Calculated properties

- cyclo-[C(CH(CH₃)₂)CH₂CH₂CH(CH₃)CHCH] on Ru(0001): RPBE//rev-vdW-DF2 (remark: the same calculation in rev-vdW-DF2 missed its lab check) ΔE_form (ref. CH₄(g) and H₂(g)) 9.77 eV
- an O vacancy holding one H in amorphous InGaZnO4 (cooled at 270 K/ps), mean over 4 sites with 1 In + 1 Ga + 2 Zn around the site, Fermi level at the conduction band minimum, against ½O2 and ½H2: HSE06 (remark: a learned potential made the glass; not checked against measurements) ΔE_f (charge +1) 3.50 eV